{"compound": "monoclinic Zn6SSe5", "space_group": "#8", "method": "DFT-PBE", "directionally averaged hole effective mass (harmonic mean) [m0]": 0.291}
{"compound": "HfZrO4", "space_group": "P4/mmm", "system": "at 2 GPa", "method": "DFT-PBE", "remark": "doubtful", "directionally averaged hole effective mass (harmonic mean) [m0]": 0.715}
{"compound": "HfZrSe4", "system": "freestanding sheet, -1.2% in-plane uniaxial strain perpendicular to the shortest lattice vector", "method": "DFT-PBEsol", "remark": "doubtful: the gap is so narrow that the bands may be inverted", "directionally averaged hole effective mass (harmonic mean) [m0]": 0.154}
{"compound": "trigonal Zn2SeTe", "space_group": "#156", "method": "revPBE", "directionally averaged hole effective mass (harmonic mean) [m0]": 0.211}
{"compound": "GeSiO4", "space_group": "C2", "system": "+1.5% biaxial strain in the (001) plane", "method": "DFT-PBEsol", "remark": "doubtful", "directionally averaged hole effective mass (harmonic mean) [m0]": 3.151}
{"compound": "orthorhombic BaSrZr2O6", "space_group": "#38", "system": "+2.4% [001] uniaxial strain", "method": "AM05", "directionally averaged hole effective mass (harmonic mean) [m0]": 1.429}
{"compound": "tetragonal La2Hf2O5Se2", "space_group": "#139", "system": "at p = 4 GPa", "method": "DFT-r2SCAN", "directionally averaged hole effective mass (harmonic mean) [m0]": 0.552}
{"compound": "Ca2SiCO6", "space_group": "R32", "method": "r2SCAN+D3(BJ)", "remark": "doubtful", "directionally averaged hole effective mass (harmonic mean) [m0]": 4.746}
{"compound": "beta-NaFeO2-type zinc germanium dinitride", "system": "(001)-plane biaxial strain: +1%", "method": "PBE+D3", "directionally averaged hole effective mass (harmonic mean) [m0]": 0.425, "elastic strain energy [meV atom⁻¹]": 2.608, "direction-averaged in-plane stress σ_ip (positive for tension) [GPa]": 3.535}
{"compound": "B1 strontium monoselenide", "system": "(001)-plane biaxial strain: +1%", "method": "GLLB-SC", "directionally averaged hole effective mass (harmonic mean) [m0]": 0.529}
{"compound": "monoclinic NbS2Cl2", "space_group": "#12", "system": "-3.6% [001] uniaxial strain", "method": "DFT-PBE", "directionally averaged hole effective mass (harmonic mean) [m0]": 2.049}
{"compound": "hexagonal WMoS2Se2", "space_group": "#187", "method": "GFN1-xTB (tight binding)", "remark": "doubtful: it relaxed to a cell whose proportions differ from the given one's by over 8%", "directionally averaged hole effective mass (harmonic mean) [m0]": 1.087}